Simulation summary

According to HSE06, the Mo-Pt compound MoPt3 [Pmmm] has a bulk elastic modulus of 296 GPa.
At the PBEsol level, molybdenum indium carbide (Mo3InC2) [P63/mmc] shows a bulk elastic modulus of 220 GPa.
According to PET-OMAD-S (machine-learned potential), CuLiK4AsP [Cm] has a bulk elastic modulus of 19 GPa.
According to LDA, rhodium germanide (RhGe2) [Fm-3m] has a bulk elastic modulus of 149 GPa.
According to r2SCAN, TaAgGa2 [P4/mmm] has a bulk elastic modulus of 145 GPa.
At the r2SCAN level, the Ta-Ir-Al compound TaIr3Al2 [P4/mmm] shows a bulk elastic modulus of 270 GPa.
At the r2SCAN level, the Ag-Al compound Ag7Al [Pmmm] shows a bulk elastic modulus of 107 GPa.
At the PBEsol level, calcium chromium oxide (Ca6Cr2O) [Fm-3m] (remark: not the ground state) shows a bulk elastic modulus of 32 GPa.